- ordered In1.5Al1.5NAs2 in P3m1, no. 156: MACE-MPA-0 (machine-learned potential) formation energy -0.16 eV per atom
- SnCuNi2 in Amm2, no. 38: r2SCAN formation energy -0.09 eV per atom
- Pd2RuW2Si4 in P3m1, no. 156: LDA formation energy -0.04 eV per atom
- Ta2PdTe5Se in Cm, no. 8: r2SCAN+rVV10 formation energy -0.45 eV per atom
- VNa2CsO4 in I-42m, no. 121: PBEsol formation energy -2.20 eV per atom
- Mg5S4Te in I-4: SevenNet-0 (machine-learned potential) formation energy -1.29 eV per atom
- VIn4 in Im-3m: PBEsol formation energy 0.07 eV per atom
- Pd2YGe2 in I4/mmm, no. 139: PBEsol formation energy -0.85 eV per atom
- BiCu2SbS2F4 in Amm2, no. 38: HSE06 (remark: doubtful: it includes the strain energy of another functional's geometry) formation energy -1.35 eV per atom
- Al5N2PAs2 in Imm2: r2SCAN formation energy -0.78 eV per atom
- Pt4TaSe8Te2 in P3m1, no. 156: optPBE-vdW formation energy -0.38 eV per atom
- Rb2Cu2HfTe4 in C2/m: r2SCAN formation energy -0.85 eV per atom